Task: estimate the r2SCAN + T-matrix and Boltzmann transport result for a selenium substitutional (Se_{C}) in cubic diamond (C) (neutral, 1e20 defects/cm³) (remark: this method missed its lab check).
Answer: lattice thermal conductivity at 200 K 546 W/(m K), lattice thermal conductivity at 400 K 333 W/(m K) and lattice thermal conductivity at 600 K 316 W/(m K)

Task: estimate the r2SCAN + T-matrix and Boltzmann transport result for a boron substitutional (B_{Si}) in Si (charge -1, no free-carrier scattering, 1e20 defects/cm³) (remark: this method missed its lab check on dopants that give free carriers).
Answer: lattice thermal conductivity at 200 K 217 W/(m K), lattice thermal conductivity at 400 K 93.5 W/(m K) and lattice thermal conductivity at 600 K 60.1 W/(m K)

Task: estimate the HSE06 (partly with r2SCAN force constants) + T-matrix and Boltzmann transport result for Na on Ga's site in wurtzite GaN (P63mc) (charge -2, no free-carrier scattering, 1e20 defects/cm³, averaged over directions) (remark: the same calculation in r2SCAN missed its lab check on dopants that give free carriers; the defect's scattering is probably a little low).
Answer: lattice thermal conductivity at 200 K 197 W/(m K), lattice thermal conductivity at 400 K 105 W/(m K) and lattice thermal conductivity at 600 K 73.6 W/(m K)

Q: What does r2SCAN + T-matrix and Boltzmann transport give for a cadmium atom occupying a silicon lattice site (Cd_{Si}) in 3C-SiC (F-43m, cubic) (charge -2, no free-carrier scattering, 1e20 defects/cm³) (remark: this method missed its lab check on dopants that give free carriers; the defect's scattering is probably a little low; may not be converged in the phonon mesh)?
A: The lattice thermal conductivity at 200 K is 269 W/(m K), the lattice thermal conductivity at 400 K is 168 W/(m K) and the lattice thermal conductivity at 600 K is 122 W/(m K).

Q: What does r2SCAN + T-matrix and Boltzmann transport give for the boron interstitial (B_{i}) in AlN (charge +3, no free-carrier scattering, 1e20 defects/cm³, averaged over directions) (remark: this method missed its lab check on dopants that give free carriers; the defect's scattering is probably a little low)?
A: The lattice thermal conductivity at 200 K is 210 W/(m K), the lattice thermal conductivity at 400 K is 105 W/(m K) and the lattice thermal conductivity at 600 K is 74.9 W/(m K).

Q: What does HSE06 (partly with r2SCAN force constants) + T-matrix and Boltzmann transport give for H on O's site in alpha-Al2O3 (R-3c) (charge +1, no free-carrier scattering, 1e20 defects/cm³, averaged over directions) (remark: the same calculation in r2SCAN missed its lab check on dopants that give free carriers; the defect's scattering is probably a little low)?
A: The lattice thermal conductivity at 200 K is 62.2 W/(m K), the lattice thermal conductivity at 400 K is 24.1 W/(m K) and the lattice thermal conductivity at 600 K is 15.6 W/(m K).

Task: estimate the HSE06 (partly with r2SCAN force constants) + T-matrix and Boltzmann transport result for the hydrogen interstitial (H_{i}) in MgO (charge -1, no free-carrier scattering, 1e20 defects/cm³) (remark: the same calculation in r2SCAN missed its lab check on dopants that give free carriers; the defect's scattering is probably a little low).
Answer: lattice thermal conductivity at 200 K 59.0 W/(m K), lattice thermal conductivity at 400 K 31.8 W/(m K) and lattice thermal conductivity at 600 K 21.1 W/(m K)

Task: estimate the PBEsol (partly with r2SCAN force constants) + T-matrix and Boltzmann transport result for Hf on Ge's site in diamond-cubic Ge (Fd-3m) (neutral, Hf relaxed off the site, like an interstitial beside a vacancy, 1e20 defects/cm³) (remark: the same calculation in r2SCAN missed its lab check; rough, as its electronic state depends on the k-points; the host's gap nearly or wholly closes in this functional; rough, as an atom is too loosely held to be harmonic; sensitive to a small gap between the defect's levels).
Answer: lattice thermal conductivity at 200 K 11.9 W/(m K), lattice thermal conductivity at 400 K 9.09 W/(m K) and lattice thermal conductivity at 600 K 7.38 W/(m K)